| Compound | Case | Theory | Remark | Result |
|---|---|---|---|---|
| clean anatase TiO2(101) | F atom (in C4F6; bonded to C; F-C 1.30 Å) of reacted hexafluorobutadiene (rearranged), surface coverage 0.86 nm⁻² | r²SCAN ΔSCF on r²SCAN+rVV10 geometries | its lab check passed, but had no case like this; other products may be lower | F 1s BE (vs. E_vac of the adsorbate-free surface, one-point calibration to experiment) 694.38 eV |
| SiO2 on the {0001} faces of 4H-SiC (structural model 4) | added F atom (bonded to 1 Si at 1.61 Å; 0.4 Å into the amorphous SiO2 from the interface at the Si face (0001) of 4H-SiC) at a regular C-C bond with added 2 F (charge 0; 0.4 Å into the 4H-SiC from the interface at the Si face (0001) of 4H-SiC) in a stack | PBEsol ΔSCF on HSE06 geometries | atoms' shifts narrowly missed their lab check; one small model of the interface; a bond of the stack has broken; the named bond stays whole, and another breaks | F 1s BE (vs. 4H-SiC VBM, calibrated to one measured line) 684.76 eV |
| pristine (001) facet of m-HfO2 | F atom (bonded to W; one of 2 alike) of intact adsorbed WF6, surface coverage 0.95 nm⁻² | HSE06 ΔSCF on r²SCAN+rVV10 geometries | its lab check passed, but had no case like this; the surface is metastable, as it has a lower form; at best metastable, as a reacted form is lower; a bond of the surface opens; less sure, as electrons probably drifted into a level that the hole pulls down | F 1s BE (vs. E_vac of the adsorbate-free surface, one-point calibration to experiment) 692.05 eV |
| bare InP(110) | F atom (bonded to C; one of 6 alike) of intact adsorbed hexafluoroacetylacetone (enol), coverage 0.68 per nm² | PBEsol ΔSCF on r²SCAN+rVV10 geometries | its lab check passed, but had no case like this | F 1s BE (vs. E_vac of the adsorbate-free surface, one-point calibration to experiment) 692.57 eV |
| bare, unpassivated (110) In0.5Ga0.5As | F atom (in F3S, which has no bond to the surface; bonded to S; F-S 1.57 Å; one of 2 alike) of reacted SF6 (split into F3S (with no bond to the surface), F (on In), F (on As) and F (on Ga)), surface coverage 0.69 nm⁻² | PBEsol ΔSCF on r²SCAN+rVV10 geometries | its lab check passed, but had no case like this; the alloy is an ordered stand-in; other products may be lower; less sure, as electrons probably drifted into a level that the hole pulls down; a charge-transfer final state, so the main line may lie higher | F 1s BE (vs. E_vac of the adsorbate-free surface, one-point calibration to experiment) 692.69 eV |
| bare, unpassivated (100) MgO | F atom (bonded to Mg of the surface; one of 2 alike) of reacted NF3 (split into FN (on Mg and O) and 2 × F (on Mg)), surface coverage 0.71 nm⁻² | r²SCAN ΔSCF on r²SCAN+rVV10 geometries | its lab check passed, but had no case like this; other products may be lower; less sure, as electrons probably drifted into a level that the hole pulls down | F 1s BE (vs. E_vac of the adsorbate-free surface, one-point calibration to experiment) 686.86 eV |
| AlN(10-10) surface with every topmost Al capped by one OH and every topmost N by one H | F atom (bonded to W, and to Al of the surface; accepting an H bond from N) of intact adsorbed WF6, surface coverage 1.08 nm⁻² | HSE06 ΔSCF on r²SCAN+rVV10 geometries | its lab check passed, but had no case like this; the surface is metastable, as it has a lower form; partly dissociated, with a bond stretched by over 18%; at best metastable, as a reacted form is lower; a bond of the surface opens | F 1s BE (vs. E_vac of the adsorbate-free surface, one-point calibration to experiment) 690.88 eV |
| clean C54 TiSi2(001) surface | F atom (bonded to Ti of the surface) of reacted TaF5 (split into F4Ta (on Si and Ti) and F (on Ti)), surface coverage 0.64 nm⁻² | PBEsol ΔSCF on r²SCAN+rVV10 geometries | its lab check passed, but had no case like this; the thin slab distorts; the surface is metastable, as it has a lower form; other products may be lower | F 1s core-level binding energy (CLBE, Fermi-level reference, aligned to one measured peak) 683.73 eV |
| HfO2 on SiO2 on Si(001) (model 2) | added F atom (bonded to 1 Si at 1.59 Å; 0.7 Å into the amorphous SiO2 from the Si/SiO2 interface at the channel's lower face) at a Si dangling bond (backed by two Si and one O) with added F (charge 0; at the Si/SiO2 interface at the channel's lower face) in a stack | r²SCAN ΔSCF on HSE06 geometries | atoms' shifts narrowly missed their lab check; one small model of the interface | Si-VBM-referenced F 1s binding energy E_b with single-line calibration to experiment 685.55 eV |
| clean α-Al2O3(0001) surface | F atom (bonded to S; F-S 1.60 Å) of intact adsorbed SF4, surface coverage 0.73 nm⁻² | HSE06 ΔSCF on r²SCAN+rVV10 geometries | its lab check passed, but had no case like this; partly dissociated, with a bond stretched by over 18%; at best metastable, as a reacted form is lower; less sure, as electrons probably drifted into a level that the hole pulls down | F 1s BE (vs. E_vac of the adsorbate-free surface, one-point calibration to experiment) 692.70 eV |
| Al2SiO5 on (0001)-oriented GaN | added F atom (bonded to 1 Ga at 1.84 Å and 1 Al at 2.10 Å with an angle of 149°; 0.7 Å into the amorphous Al2SiO5 from the interface at the Ga face (0001) of GaN) at a Ga dangling bond (backed by three N) with added F (charge 0; 0.2 Å into the GaN from the interface at the Ga face (0001) of GaN) in a stack | PBEsol ΔSCF on HSE06 geometries | atoms' shifts narrowly missed their lab check; one small model of the interface | F 1s core-level energy below the GaN valence band maximum, with one-point calibration to experiment 683.42 eV |
| bare, unpassivated (10-10) GaN | F atom (in C5HF6O2; bonded to C; F-C 1.34 Å; one of 3 alike) of reacted hexafluoroacetylacetone (enol) (split into C5HF6O2 (on Ga and N) and H (on N)), surface coverage 1.01 nm⁻² | PBEsol ΔSCF on r²SCAN+rVV10 geometries | its lab check passed, but had no case like this; other products may be lower | F 1s BE (vs. E_vac of the adsorbate-free surface, one-point calibration to experiment) 692.44 eV |
| hydroxylated monoclinic ZrO2(-111), with 4.5 bridging OH per nm² | F atom (bonded to C; one of 2 alike) of intact adsorbed hexafluorobutadiene, coverage 0.75 per nm² | HSE06 ΔSCF on r²SCAN+rVV10 geometries | its lab check passed, but had no case like this | F 1s BE (vs. E_vac of the adsorbate-free surface, one-point calibration to experiment) 693.09 eV |
| SiO2 on the polar faces of GaN | added F atom (bonded to 1 Ga at 1.78 Å; 0.9 Å into the amorphous SiO2 from the interface at the Ga face (0001) of GaN) at a Ga dangling bond (backed by three N) with added F (charge 0; at the interface at the Ga face (0001) of GaN) in a stack | PBEsol ΔSCF on HSE06 geometries | atoms' shifts narrowly missed their lab check; one small model of the interface | F 1s core-level energy below the GaN valence band maximum, with one-point calibration to experiment 682.54 eV |
| amorphous Si3N4 surface bearing 4.3 F nm⁻² and 4.3 NH nm⁻² | F atom (bonded to W; one of 6 alike) of intact adsorbed WF6, surface coverage 0.86 nm⁻² | HSE06 ΔSCF on r²SCAN+rVV10 geometries | its lab check passed, but had no case like this; one small patch, and a learned potential made the glass; the surface is metastable, as it has a lower form; at best metastable, as a reacted form is lower; less sure, as electrons probably drifted into a level that the hole pulls down | F 1s BE (vs. E_vac of the adsorbate-free surface, one-point calibration to experiment) 690.47 eV |
| bare wurtzite ZnO(10-10) | F atom (in F5Mo; bonded to Mo, and to Zn of the surface; F-Mo 2.01 Å, F-surface Zn 1.94 Å) of reacted MoF6 (split into F5MoO (with O from the slab, on Zn) and F (on Zn)), coverage 0.75 per nm² | PBEsol ΔSCF on r²SCAN+rVV10 geometries | its lab check passed, but had no case like this; other products may be lower | F 1s BE (vs. E_vac of the adsorbate-free surface, one-point calibration to experiment) 690.75 eV |
| bare, unpassivated (111) Cu2O | F atom (bonded to C; one of 6 alike) of intact adsorbed hexafluoroacetylacetone (enol), surface coverage 0.81 nm⁻² | PBEsol ΔSCF on r²SCAN+rVV10 geometries | its lab check passed, but had no case like this; another termination may be more stable; the surface is metastable, as it has a lower form; includes a rearrangement of the slab; at best metastable, as a reacted form is lower; less sure, as electrons probably drifted into a level that the hole pulls down | F 1s BE (vs. E_vac of the adsorbate-free surface, one-point calibration to experiment) 692.42 eV |
| a-HfO2-coated WSe2 monolayer | added F atom (bonded to 2 W at 2.09 to 2.14 Å with an angle of 96°; 2.0 Å into the monolayer WSe2 from the interface) at a Se vacancy with added 2 F (charge -2; 1.2 Å into the monolayer WSe2 from the interface) in a stack | HSE06 ΔSCF on HSE06+D3(BJ) geometries | atoms' shifts narrowly missed their lab check; one small model of the interface | F 1s core binding energy relative to E_V of monolayer WSe2, with one-line calibration to experiment 683.11 eV |
| bare Co(0001) | F atom (in F5W; bonded to W) of the adsorbed product of the step WF6 → WF5* + F*, coverage 1.19 per nm² | RPBE ΔSCF on r²SCAN+rVV10 geometries | its lab check passed, but had no case like this; the product may have lower forms | F 1s core-level binding energy (CLBE, Fermi-level reference, aligned to one measured peak) 684.34 eV |
| amorphous HfO2 sandwiched between TiN(001) electrodes | added F atom (bonded to 2 Hf at 2.14 Å and 1 Ti at 2.17 Å; 2.0 Å into the amorphous HfO2 from the electrode's outer plane) at F on O's site (2.0 Å into the amorphous HfO2 from the electrode's outer plane) in a stack | PBEsol ΔSCF on r²SCAN geometries | atoms' shifts narrowly missed their lab check; one small model of the interface; the stack has a lower, rebuilt form; the oxide's binding energies are probably too high | F 1s XPS peak position in binding energy (E_F = 0, calibrated to one measured peak) 686.82 eV |
| TiN(001)/m-ZrO2(010)/TiN(001) stack with 5.5 extra O atoms per nm² | added F atom (bonded to 5 Ti at 2.18 to 2.41 Å; in the electrode's outer plane) at F on N's site (in the electrode's outer plane) in a stack | r²SCAN ΔSCF | atoms' shifts narrowly missed their lab check; one small model of the interface; the oxide's binding energies are probably too high | F 1s XPS peak position in binding energy (E_F = 0, calibrated to one measured peak) 685.76 eV |
| Si4O5N2 on Si(001) | added F atom (bonded to 1 Si at 1.58 Å; 3.9 Å into the amorphous Si4O5N2 from the interface) at an O vacancy with added 2 F (charge 0; 1.5 Å into the amorphous Si4O5N2 from the interface) in a stack | r²SCAN ΔSCF on HSE06 geometries | atoms' shifts narrowly missed their lab check; one small model of the interface | Si-VBM-referenced F 1s binding energy E_b with single-line calibration to experiment 686.06 eV |
| clean (111) facet of bixbyite-structured In2O3 | F atom (in F5W; bonded to W, and to In of the surface; one of 2 alike) of reacted WF6 (split into F5W (on In and O) and F (on In)), surface coverage 0.56 nm⁻² | HSE06 ΔSCF on r²SCAN+rVV10 geometries | its lab check passed, but had no case like this; other products may be lower | F 1s BE (vs. E_vac of the adsorbate-free surface, one-point calibration to experiment) 691.24 eV |
| clean Pd(111) | F atom (in F5W; bonded to W; F-W 1.89 Å; one of 4 alike) of the adsorbed product of the step WF6 → WF5* + F*, surface coverage 0.95 nm⁻² | RPBE ΔSCF on r²SCAN+rVV10 geometries | its lab check passed, but had no case like this; the product may have lower forms | F 1s core-level binding energy (CLBE, Fermi-level reference, aligned to one measured peak) 683.63 eV |